Simulation summary

formula  symmetry  functional  electron effective mass [m_e]
C10H20CdN10O10  No. 2  r2SCAN+rVV10  18.00
Na2SrNp2O7  No. 139  DFT (r2SCAN)  7.90
AlSbO3  R-3  r2SCAN+rVV10  1.20
CsLiYCl5  No. 15  r2SCAN+rVV10  2.00
Na3U2VS6  No. 12  DFT (r2SCAN)  24.00
C16H12N2  P21/c  r2SCAN+rVV10  3.40
SrPtP2O7  No. 74  DFT (r2SCAN)  4.60
KCo(CO3)(PO4)  No. 2  r2SCAN+U  1.50
V4O5F7  No. 1  r2SCAN+U  2.20
YCu2ScO2Se2  No. 99  DFT (r2SCAN)  1.40
TiF3  No. 15  r2SCAN+U  2.60
Rb2O2  Cmce  DFT (r2SCAN)  1.20